First-principles data

Calculations on MgTiIn2 (space group P4/mmm, #123) with r2SCAN+rVV10 yield a metric chroma (C*) of 2, a L* of 81, an a* of -2, a CIELAB yellow-blue coordinate b* of -2, a minimum plasma energy over polarizations of 3.17 eV and a plasma frequency anisotropy ω_p,mid/ω_p,max along the principal axes of 0.78. With DFT-r2SCAN, we obtain for Ti3TlC (space group Pm-3m) a metric chroma (C*) of 8, a L* of 76.4, an a* of 1, a CIELAB yellow-blue coordinate b* of -8, a minimum plasma energy over polarizations of 2.19 eV and a plasma frequency anisotropy ω_p,mid/ω_p,max along the principal axes of 1.